Q: What does RPBE//rev-vdW-DF2 give for H2O* on F-precovered Ru(0001), 11.8 F nm⁻² (1.02 nm² cell) (remark: the same calculation in rev-vdW-DF2 missed its lab check on clean surfaces)?
A: The adsorption energy (negative if bound) is -0.82 eV and the change in adsorption energy from the clean surface (positive if weaker) is -0.65 eV.

Q: What does rev-vdW-DF2 give for Ir(C2H4)2(acetylacetonate) adsorbed on the Ir(111) surface pre-covered by 7.4 O atoms per nm² (1.61 nm² cell, acac: acetylacetonate) (remark: this method missed its lab check on clean surfaces)?
A: The adsorption energy (negative if bound) is -1.64 eV.

Task: estimate the optB88-vdW//rev-vdW-DF2 result for RhCp(CO)2 adsorbed on Rh(211) precovered with 7.3 CO per nm² (1.78 nm² cell) (remark: the same calculation in rev-vdW-DF2 missed its lab check on clean surfaces).
Answer: adsorption energy (negative if bound) -3.41 eV

Q: What does r2SCAN+rVV10 give for EtOH adsorbed on Ge(111), with one Cl on each top Ge atom (coverage 0.80 per nm², intact) (remark: not checked against measurements)?
A: The adsorption energy (negative if bound) is -0.24 eV.